First-principles data

[DFT-r2SCAN] cubic Y2O3 (Ia-3), at 600 K: κL = 6.5 W/m·K, κ_lat without phonon-isotope scattering = 6.5 W/m·K, lattice contribution to the thermal conductivity with 100 nm grains = 4.4 W/m·K, phonon thermal diffusivity = 2.5 mm²/s, isochoric volumetric heat capacity = 2.62 MJ/(m³ K), heat-capacity-weighted relative anharmonic linewidth (% of phonon frequency) = 2.9
[DFT-r2SCAN] Ti2Ni2GeSb (#122), at 600 K (remark: metallic, and in good metals electrons carry most of the heat; the lattice part leaves out scattering by electrons, so may be too high): κL = 4.8 W/m·K, κ_lat without phonon-isotope scattering = 4.8 W/m·K, lattice contribution to the thermal conductivity with 100 nm grains = 3.5 W/m·K, phonon thermal diffusivity = 1.9 mm²/s, isochoric volumetric heat capacity = 2.54 MJ/(m³ K), heat-capacity-weighted relative anharmonic linewidth (% of phonon frequency) = 1.3
[r2SCAN+U] CoMnAlO4 (#91), at 600 K: κL = 7.3 W/m·K, κ_lat without phonon-isotope scattering = 7.3 W/m·K, lattice contribution to the thermal conductivity with 100 nm grains = 5.2 W/m·K, phonon thermal diffusivity = 1.9 mm²/s, isochoric volumetric heat capacity = 3.74 MJ/(m³ K), heat-capacity-weighted relative anharmonic linewidth (% of phonon frequency) = 3.3
[DFT-r2SCAN] thortveitite-type Yb2Si2O7, at 600 K: lattice thermal conductivity along the a axis = 4.6 W/m·K, κL along b = 2.9 W/m·K, c-axis phonon thermal conductivity kph = 3.5 W/m·K
[DFT-r2SCAN] beta-OsP4 (P-1), at 300 K: κL = 27 W/m·K, κ_lat without phonon-isotope scattering = 27 W/m·K, lattice contribution to the thermal conductivity with 100 nm grains = 9.9 W/m·K, phonon thermal diffusivity = 13 mm²/s, isochoric volumetric heat capacity = 2.13 MJ/(m³ K), heat-capacity-weighted relative anharmonic linewidth (% of phonon frequency) = 0.35
[DFT-r2SCAN] AgCu2F6 (#12), at 300 K: lattice thermal conductivity along the a axis = 2.3 W/m·K, κL along b = 2.8 W/m·K, c-axis phonon thermal conductivity kph = 1.7 W/m·K
[r2SCAN+rVV10] NbOBr2 (#5), at 600 K: lattice thermal conductivity along the a axis = 0.74 W/m·K, κL along b = 6.8 W/m·K, c-axis phonon thermal conductivity kph = 4.6 W/m·K
[r2SCAN+rVV10] MnAs2S4 (#12), at 300 K: lattice thermal conductivity along the a axis = 1.8 W/m·K, κL along b = 4.0 W/m·K, c-axis phonon thermal conductivity kph = 0.91 W/m·K
[DFT-r2SCAN] Ce3AgSiS7 (#173), at 300 K: lattice thermal conductivity along the a axis = 1.4 W/m·K, κL along b = 1.4 W/m·K, c-axis phonon thermal conductivity kph = 2.8 W/m·K
[r2SCAN+rVV10] SrCa3Te4 (Cmmm), at 600 K: lattice thermal conductivity along the a axis = 3.5 W/m·K, κL along b = 3.2 W/m·K, c-axis phonon thermal conductivity kph = 3.8 W/m·K
[DFT-r2SCAN] AlSiCN (P3m1), at 600 K: lattice thermal conductivity along the a axis = 120 W/m·K, κL along b = 120 W/m·K, c-axis phonon thermal conductivity kph = 84 W/m·K
[DFT-r2SCAN] La2Cu2O5 (#12), at 300 K: lattice thermal conductivity along the a axis = 5.2 W/m·K, κL along b = 6.3 W/m·K, c-axis phonon thermal conductivity kph = 4.8 W/m·K
[DFT-r2SCAN] Mg3ZnO4 (#65), at 600 K: lattice thermal conductivity along the a axis = 8.6 W/m·K, κL along b = 7.8 W/m·K, c-axis phonon thermal conductivity kph = 10 W/m·K
[r2SCAN+U] TaVO4 (P2/c), at 300 K: κL = 12 W/m·K, κ_lat without phonon-isotope scattering = 12 W/m·K, lattice contribution to the thermal conductivity with 100 nm grains = 7.2 W/m·K, phonon thermal diffusivity = 4.4 mm²/s, isochoric volumetric heat capacity = 2.82 MJ/(m³ K), heat-capacity-weighted relative anharmonic linewidth (% of phonon frequency) = 1.4
[DFT-r2SCAN] BaCuScS3 (Cmcm), at 300 K: κL = 3.1 W/m·K, κ_lat without phonon-isotope scattering = 3.2 W/m·K, lattice contribution to the thermal conductivity with 100 nm grains = 2.3 W/m·K, phonon thermal diffusivity = 1.8 mm²/s, isochoric volumetric heat capacity = 1.79 MJ/(m³ K), heat-capacity-weighted relative anharmonic linewidth (% of phonon frequency) = 2.2
[DFT-r2SCAN] CrB-type YGe (#63), at 600 K (remark: metallic, and in good metals electrons carry most of the heat; by r2SCAN, their part is 26 W/(m K) at 300 K; the lattice part leaves out scattering by electrons, so may be too high): κL = 6.8 W/m·K, κ_lat without phonon-isotope scattering = 7.1 W/m·K, lattice contribution to the thermal conductivity with 100 nm grains = 5.6 W/m·K, phonon thermal diffusivity = 3.8 mm²/s, isochoric volumetric heat capacity = 1.80 MJ/(m³ K), heat-capacity-weighted relative anharmonic linewidth (% of phonon frequency) = 1.3